We ran PBEsol on the band of the bend of GeH bonded to three Ge (4 modes per cell) at the reacting site after the step SiH4(g) → SiH3* + H* (at two bonded surface atoms (bare Ge and bare Ge)) on otherwise H-saturated Ge(110) surface (in-plane cell area of 1.4 nm²) (remark: not checked against measurements; the product may have lower forms) and found that its IR intensity per cell with the field normal to the surface is 2.3 km/mol. When an O atom (bonded to 3 In; 3.31 Å from the defect) at an O vacancy with one H 2.5 Å away (charge -1; as H on metal; the missing O was bonded to 3 In and 1 Zn; the metals nearest to the vacant site are In at 1.6 Å, In at 1.8 Å, Zn at 2.7 Å, In at 2.7 Å and In at 3.3 Å) in a-InGaZnO (In:Ga:Zn = 5:1:3) is calculated with HSE06 on r2SCAN geometries (remark: such values missed their lab check; a learned potential made the glass; metals trap two of the electrons, and in HSE06 such forms are almost never as stable as charge +1), the ¹⁷O NMR quadrupolar coupling parameter C_Q is 4.79 MHz. We ran r²SCAN on a silicon monovacancy near the interface of Al₂O₃ with the (001) face of silicon (in Si, 4.6 Å from interface 1 (upper Si(001) face in contact with Al₂O₃), site coordinated by 4 Si) (remark: one site in one model; one charge is only metastable; a nearby site is lower; a lower state of another sort isn't counted; includes a wider rearrangement of the stack; not converged with the cell's size; the same calculation in HSE06 missed its lab check) and found that its defect level (+1/0) above EV of silicon is -0.14 eV. When Be substituting for Ga at the Ga-core Lomer edge dislocation in AsGa (F4̄3m) (Burgers vector 1/2⟨110⟩, line along ⟨110⟩, glide plane (001), core structure: 5/7 ring, one defect per 16.0 Å of line) is calculated with HSE06 on r2SCAN geometries (remark: the same calculation in r2SCAN missed its lab check in Si; may be much too strong, as the cell's other dislocations add to the shear; only the best place tried, as it's hardly bound or is repelled; includes the potential of a charged line, which depends on the cell; the crystal between the cell's cores is strongly sheared), the defect–dislocation binding energy for q = -1, positive for attraction is -0.06 eV. We ran a mean-field microkinetic model on rev-vdW-DF2 (worse than guessing on published processes) on thermal ALD of CuAl on Al/Cu-terminated η2-CuAl(001) (axes b < c < a) from Cu(P(CH3)3)(acac), then Al(CH3)3 (doses: 10 Pa for 2 s then 100 Pa for 10 s, with 5 s purges, acac: acetylacetonate) (remark: this model missed its lab check; growth from the precursor alone may be false; the model has no sink for the precursor's carbon, so any that stays limits growth; saturation is unsure, as dense layers rebuild the surface; no growth of CuAl, with solid C favoured; that may be false, as this functional puts deposition too far uphill; not yet steady) and found that its net Al loading per cycle at T = 300 °C is 0.019 atoms/nm² and its net Cu loading per cycle at T = 300 °C is 0.00 atoms/nm². When the reaction intermediate for cleavage of the Cd–Te bond in Cd(OH)(H₂O)₂-TeH (CdTe cluster model) by HBr in aqueous solution (3 further explicit waters, etchant at 1 mol/L, its parts already together, a path on which the metal first binds the new group; at this point: with the bond whole and a new group other than water on the metal) is calculated with ωB97M-V/SMD//B3LYP-D4, the Wiberg bond order (WBO) of the cadmium–tellurium bond to the leaving group is 0.46, the IAO charge on the central Cd atom is 1.35 e, the leaving-tellurium IAO charge is -0.59 e and the Cd–Br Wiberg index for the newly created bond is 0.25. We ran optB88-vdW on rev-vdW-DF2 geometries on an ordered monolayer of the phosphonic acid C11H23O3P (R-PO(OH)2 → RPO3H* + ½ H2, R = undec-10-enyl) on bare Ag(111) (remark: not checked against measurements; a small difference, which magnifies errors) and found that its reaction energy per additional molecule as coverage goes from 3.47 to 3.97 nm⁻² (negative if favourable) is -2.8 eV and its reaction energy per additional molecule as coverage goes from 3.97 to 4.63 nm⁻² (negative if favourable) is -2.1 eV. We ran r2SCAN+rVV10 on restructured C54 TiSi₂(001) with 0.6 O nm⁻² adsorbed on the initially bare surface (surface area of 1.57 nm² per cell) (remark: a rebuilt layer, which a real surface needn't reach; from a provisional projection) and found that its O–Si ICOHP averaged over added O coordinated to 1 Si and 2 Ti is -6.94 eV, its average O–Si bond order (ICOBI) for added O coordinated to 1 Si and 2 Ti is 0.64, its ⟨ICOHP⟩_O–Ti for added O bonded to 1 Si and 2 Ti is -3.41 eV and its mean ICOBI bond order per O–Ti bond for added O bonded to 1 Si and 2 Ti is 0.49. We ran r2SCAN on r2SCAN+rVV10 geometries on reacted trifluoroacetylacetone (enol) (turned into C6H8F3O2 (with CH3 from the slab, on Si)) on α-cristobalite SiO₂(101) surface with 2.4 OSi(CH3)3 and 2.4 OH groups per nm² (adsorbed at an areal density of 0.61/nm²) (remark: one of several forms of this termination; other products may be lower) and found that its change in vacuum level on adsorption (after minus before) is 0.30 eV. When Ta replacing Hf neighboring F replacing O in ordered Hf₀.₅Zr₀.₅O₂ (Pc) (polar orthorhombic phase, Hf and Zr in alternate (001) planes, charge -1, spin 1/2, on the O site with 2 Hf and 2 Zr at a mean 2.19 Å, about C1 symmetry, nucleus: Hf with 7 O at 2.09 to 2.29 Å, 3.32 Å from the atom with the most spin) is calculated with PBEsol on HSE06 geometries (remark: hardly checked against measurements for such a metal; this charge is never the stable one; the isotropic part lacks core polarization), the Hf-177 isotropic HFCC is -6.11 MHz and the ¹⁷⁷Hf anisotropic hyperfine parameter b (A∥ = a + 2b) is 1.78 MHz. We ran HSE06 on Rh on Zn's site in zinc-blende ZnSe (F-43m) (with the pure elements as reservoirs) (remark: a hybrid suits this metal reservoir poorly; not checked against measurements) and found that its formation energy ΔEf with the Fermi level at the center of the bandgap is 2.01 eV, its thermodynamically stable charge state at EF = E_VBM + Eg/2 is 0.00 e, its formation energy (charge +1, Fermi level at VBM) is 1.73 eV, its formation energy (charge 0, Fermi level at VBM) is 2.01 eV and its formation energy (charge -1, Fermi level at VBM) is 3.86 eV. We ran rev-vdW-DF2//r2SCAN+rVV10 on the etch reaction GaF3(s) + 3 CH3SH(g) → Ga(SCH3)3(g) + 3 HF(g) of GaF₃ in its bulk form (R-3c) (remark: only r2SCAN+rVV10 has a lab check's verdict) and found that its overall reaction energy per atom removed is 1.70 eV. When neutral aqueous hydrolysis of Si(OH)₂F–OSiH₃ (a cluster mimicking SiO₂) at the Si–O bond (2 additional explicit water molecules, pure water, associative mechanism) is calculated with ωB97M-V/SMD//B3LYP-D4 (remark: this method missed its lab check), the gas-phase ΔEel part of the activation Gibbs energy at 25 °C is -15.4 kJ/mol, the continuum solvation contribution to ΔG‡ at 25 °C is 8.4 kJ/mol, the zero-point correction to the Gibbs free energy barrier at 25 °C is 16.2 kJ/mol, the thermal enthalpy correction to ΔG‡ (excluding ZPE) at 25 °C is -8.7 kJ/mol and the entropy term (-TΔS) of the free energy barrier at 25 °C is 61.7 kJ/mol. We ran r2SCAN on r2SCAN+rVV10 geometries on one Kr atom in organosilicate glass (SiCOH) with one methyl group to each Si (modelled as Si22C22O33H66) (at one cell's bottleneck, centred 1.68 Å from the nearest atom of the undisturbed glass, closest contact Kr to H 2.78 Å) (remark: not checked against measurements; the glass is a bond-switching model; what the saddle joins is unconfirmed; the top is approximate, as no saddle converged) and found that its permeation energy barrier ΔE_perm (top of the easiest pathway through the glass, with the free gas as zero) is 0.58 eV and its migration energy Em (deepest site to the peak of the lowest-barrier path across the glass) is 0.62 eV. We ran r2SCAN-D4/SMD//B3LYP-D4 on the aqueous cleavage of the Si-O bond of Si(OH)3-OSn(OH)3 (a cluster model of a silicate of Sn) by OH⁻ (3 further explicit waters, etchant at 1 mol/L, associative path) (remark: this method missed its lab check; includes the metal's uptake of water; the metal may hold too few waters; forms with a further bridge, which can be much lower, were left out) and found that its Gibbs free energy of association of the separated reactants into the reactant complex at 25 °C is -109.1 kJ/mol, its Gibbs free energy of the first transition state (Si-O bond formation and H transfer) relative to the separated reactants at 25 °C is -38.9 kJ/mol, its ΔG of the adduct intermediate with respect to the separate reactants at 25 °C is -58.8 kJ/mol, its Gibbs free energy of TS2 (Si–O bond cleavage) relative to the separated reactants at 25 °C is -51.7 kJ/mol and its free energy of the product complex with respect to the isolated reactants at 25 °C is -97.5 kJ/mol. We ran HSE06 on r2SCAN geometries on a Ga atom (bonded to 4 O; 3.97 Å from the defect) at interstitial H (charge -1; as a hydroxyl; nearest metals Ga at 2.4 Å, Ga at 2.6 Å, Ga at 3.0 Å, Ga at 3.4 Å and Ga at 3.4 Å) in a-Ga₂O₃ (remark: such values missed their lab check; a learned potential made the glass; metals trap two of the electrons; includes a lasting rearrangement of the glass) and found that its NQCC C_Q for Ga-71 is -10.0 MHz. When the oxidative addition reaction Rh(Me-amd)(CO)₂(g) + GeH₄(g) → RhH(Me-amd)(GeH₃)(CO)₂(g) (Me-amd: N,N'-dimethylacetamidinate) is calculated with r2SCAN-D4//ωB97X-D3(BJ) (remark: the same calculation in ωB97M-V missed its lab check on transition metals' reaction enthalpies), the enthalpy of reaction at 298 K is -17.7 kJ/mol. We ran rev-vdW-DF2 on the reaction chd* → cyclo[CH2CHCHCHCHCH]* + H* on Ir(111) precovered with 2.5 Me-amd per nm² (1.61 nm² cell, Me-amd: N,N'-dimethylacetamidinate, chd: 1,3-cyclohexadiene) (remark: this method missed its lab check on clean surfaces' barriers; the clean surface's cell may differ in width) and found that its change in apparent activation energy relative to the clean surface, both measured from the gas phase is 1.19 eV. When vacancy-mediated La diffusion in CoSi₂ (Fm3̄m) (on the Si sublattice, in a pair with one Si vacancy) is calculated with r²SCAN (remark: not checked against measurements; a structure wasn't relaxed in its final electronic state; an upper bound; activation energies built on it missed their lab check), the 3D migration barrier is 3.96 eV. When monoclinic (P21/c) HfO2 with Lu on 6.25% of the cation sites and compensating vacancies on 1.56% of the O sites (clamped to the polar phase's (111) plane at -2% biaxial strain, in its own lowest orientation, one quasi-random Hf30Lu2O63 cell) is calculated with HSE06 on r2SCAN+rVV10 geometries (remark: not checked against measurements; the monoclinic phase is strongly distorted), the HOMO offset relative to the polar Pca2_1 film, with levels aligned at the anions is -0.04 eV and the conduction-band offset relative to the polar Pca21 film (anion-aligned) is 0.37 eV. We ran rev-vdW-DF2 on AlH(N(CH3)2)2 adsorbed on Al/Cu-terminated θ-CuAl2(101) and found that its change in zero-point energy upon adsorption is 0.06 eV, its net Bader charge of the adsorbate is -0.35 e, its ΔΦ (after minus before adsorption) at one adsorbate per 1.41 nm² is -0.67 eV and its highest adsorbate normal-mode frequency (harmonic approximation) is 3027 cm⁻¹. We ran optB88-vdW//rev-vdW-DF2 on the step Al(CH₃)₂Cl* → Al(CH₃)₂* + Cl* on Cl-precovered CoAl(110) (Al/Co termination, 6.6 Cl nm⁻²) (in-plane cell area 0.91 nm²) (remark: the same calculation in rev-vdW-DF2 missed its lab check on clean surfaces' barriers; an adsorbed state may be short-lived; the program warned about an electronic state; the layer rearranges into a higher form than its reference, and a lower one may exist; no saddle, and the path may rise further) and found that its forward barrier on the proposed reaction coordinate, measured from the adsorbed reactant is 0.44 eV. When an In vacancy defect neighboring N replacing O in c-In₂O₃ (charge 0, spin 1, on the In site with 6 O at a mean 2.19 Å, about C1 symmetry, nucleus: In with 5 O at 2.10 to 2.20 Å and 1 N at 2.54 Å, 2.54 Å from the atom with the most spin) is calculated with HSE06 (remark: the isotropic part lacks core polarization), the ¹¹⁵In isotropic hyperfine constant is 39.1 MHz and the axial hyperfine parameter b for indium-115 (with A∥ = a + 2b) is 8.94 MHz. When Si replacing La neighboring N replacing O in hexagonal La₂O₃ (P3̄m1) (charge +3, spin 1/2, on the O site with 4 La at a mean 2.39 Å, about C1 symmetry, nucleus: La with 7 O at 2.30 to 2.86 Å, 3.63 Å from the atom with the most spin) is calculated with r2SCAN on HSE06 geometries, the spin-up minus spin-down electron count in the atom's Voronoi cell is 0.004 electrons.